Computed values

Compound & Functional & Remark & Atomic adsorption energy at the ascending step edge, relative to the free atom (negative if bound) [eV] \\
\hline
Al/Al(111), single adatom at an A-type step with alternating Al and Bi edge atoms & PBEsol & the same calculation in r2SCAN+rVV10 missed its lab check on metal adatoms; the adatom is metastable, as it's lower once it enters or rearranges the surface; the added element's arrangement is assumed & -3.452 \\